Calculated properties

When a regular In-O bond near the interface of amorphous SiO2 on amorphous InGaZnO4 (model 2) (0.4 Å into the amorphous SiO2 from interface 1, total charge 0, reaction: among the atoms of In-O + HCl, a step that breaks In-O, In-O and In-O and forms In-O, In-O, In-Cl and Zn-O) is calculated with HISS (remark: one path at one site in one model; a more direct path may be much lower; an end point may not be fully relaxed; may include a change elsewhere in the stack; more than one step, with one saddle converged; not checked against measurements), the forward barrier is 0.73 eV.